At the RPBE//rev-vdW-DF2 level, the splitting of CH₃C(CH₂)NCHCHNC(CH₃)CH₃* into CH₃C(CH₃)NCHCHN* and CH₃CCH₂* on the NiAl(100) surface with aluminum as the outermost layer (remark: the barrier may be too low, as DFT didn't follow the whole path) shows an energy barrier for the surface reaction from the adsorbed initial state of 0.72 eV.

At the LAK on r2SCAN geometries level, an O atom (neighbours Zn at 1.88 Å (which has 3 O), In at 2.01 Å (4 O), In at 2.08 Å (6 O); 2.96 Å from the defect) at an O vacancy holding one H (charge +1; as H on metal; the missing O was bonded to 1 In, 1 Ga and 1 Zn; nearest metals Ga at 1.9 Å, Zn at 2.2 Å, Zn at 2.7 Å, In at 3.0 Å and Ga at 3.7 Å) in amorphous In-Ga-Zn-O (In:Ga:Zn = 2:1:2) (remark: such values missed their lab check; a learned potential made the glass) shows a C_Q (e²qQ/h) of ¹⁷O of 4.67 MHz and an electric field gradient asymmetry parameter of 0.12.

According to r2SCAN + one-dimensional multiphonon theory with HSE06 coupling, the C_O–Hᵢ center in HfZrO₄ (Pc, monoclinic) (O position, neighbour shell 2 Hf + 1 Zr averaging 2.11 Å, spin moment 1 μB at q = 0, 0 μB at q = -1, metastable at q = -1) (remark: one charge is never the lowest (negative U); depends on where the coupling is taken; such values missed their lab check badly, and real capture can be far faster) has a direct NMP electron capture cross section, 300 K, charge state 0 of 1.2e-19 cm².

At the DFT (PBEsol) level, the (11-21)[1-100] symmetric tilt grain boundary in hcp Ti (pulled along its normal at 0 K with the lateral lattice held, 36-site bicrystal 5.1 Å across at its narrowest with boundaries 13 Å apart, 520 eV cutoff, strain counted from the clean bicrystal's length, tension positive) (remark: a lower structure of the boundary may exist; the cell's two boundaries interact; a rearranged structure's, as it has already given way in part) shows a normal stress at 27% strain of 17.5 GPa, a normal stress at 30% strain of 18.4 GPa, a normal stress at 33% strain of 18.9 GPa and a normal stress at 33.75% strain of 18.8 GPa.